Within DFT-r2SCAN, RbAg₂Se₂ (P3̄m1) is found to have a formation energy of -0.5 eV per atom.
In the lab, MoO2 (P21/c) shows a formation enthalpy of -588.9 kJ/mol (298 K). Within DFT-r2SCAN, MoO₂ (Pnma) is found to have a formation energy of -2.1 eV per atom.
Au18Al17TaS36 (P-3m1) was studied in B3LYP, where its formation energy equals -0.9 eV per atom.
Sr3Hg12TeS14 (C2) was studied in r²SCAN+rVV10, where its formation energy equals -0.7 eV per atom.
GaAlSeS (P6₃mc) was studied in DFT-r2SCAN, where its formation energy equals -0.9 eV per atom.
Al₁₅Sn₈O₂₈(PO₄) (P1) was studied in r²SCANh, where its formation energy equals -2.6 eV per atom.
Within DFT-r2SCAN, BaCu₂ThS₄ (C2/m) is found to have a formation energy of -1.6 eV per atom.
PdRhTe₄ (P2₁/c) was studied in r²SCAN+rVV10, where its formation energy equals -0.4 eV per atom.
Within DFT-r2SCAN, Sc₈Ti₃₁RuN₄₀ (P4/m) is found to have a formation energy of -1.9 eV per atom.
Within DFT-r2SCAN, PbHfO3 (Pnma) is found to have a formation energy of -2.7 eV per atom.
Within r²SCAN+U, CeCoO₄ (I4₁/a) is found to have a formation energy of -2.2 eV per atom.
Within DFT-r2SCAN, KNaY2Zr2O8 (P-421m) is found to have a formation energy of -3.3 eV per atom.
Within r²SCAN+rVV10, Mg₄ZnS₅ (P2/m) is found to have a formation energy of -1.5 eV per atom.
Within DFT-r2SCAN, FeSi₁₅H₁₄ (P1) is found to have a formation energy of 0.1 eV per atom.
Lu2HfN3 (P-3m1) was studied in DFT-r2SCAN, where its formation energy equals -2.0 eV per atom.
Within DFT-r2SCAN, Ti₁₅TeO₃₂ (P1) is found to have a formation energy of -3.1 eV per atom.